Calculated properties

Pb3SnCd2S6 in P-3m1 | MACE-MPA-0 (machine-learned potential) | arithmetic mean of the Voigt and Reuss shear moduli 18.95 GPa | aggregate Young's modulus Y (VRH) 51.28 GPa | elastic constant C11 77.53 GPa | elastic constant C12 48.40 GPa | elastic constant C13 46.95 GPa | elastic constant C33 84.27 GPa
Rh5TlAl4 in P4/mmm, +1.2% shear strain between [100] and [001] | r²SCAN | mean nearest-neighbour (NN) spacing 2.584 Å | minimum first-shell distance around Tl 2.906 Å | distance from Tl to its farthest first-shell neighbor 2.985 Å
Hf-Ni-Al compound HfNi₂Al₅ in I4/mmm, (001) biaxial strain, ε = -4.5% | r2SCAN+rVV10 | density of states within about 0.2 eV of the Fermi energy 0.254 states/eV per atom | total energy per atom referenced to zero strain 53.32 meV/atom | direction-averaged in-plane stress σ_ip (positive for tension) -14.41 GPa
TaPt2S3Se3 in Cm | SG4 (remark: doubtful: it includes the strain energy of another functional's geometry) | heat of formation -0.50 eV/atom